First-principles data

wurtzite AlN [P63mc], Hg on Al's site, charge +1, spin 1, about Cs symmetry, nucleus: Al with 4 N at 1.87 to 1.92 Å, 1.92 Å from the atom with the most spin; r²SCAN on HSE06 geometries; e²qQ/h of ²⁷Al 6.01 MHz; Voronoi spin population of the atom 0.000 electrons